Calculated properties

monoclinic Pt2Pd2GeSi (#8), Zn_Si center (next to 4 Pd and 4 Pt), 1 in 6
functional: PBEsol
substitution energy: 1.25 eV